Computed values

Compound, Symmetry, Case, Method, Remark, Density of electronic states g(E) within roughly 0.2 eV on either side of the Fermi level [states/eV per atom]
MgSnN2, P-6m2, -, PBEsol, doubtful, 0.050
WSbBi, Pmn2_1, -, r2SCAN, -, 0.489
Na3Ag2, P4/mmm, [100]–[001] shear strain: +3%, PBE, -, 0.284
Hf5CN4, R-3m, "-3.6% biaxial strain parallel to (0001), zero out-of-plane strain", MS2, -, 0.262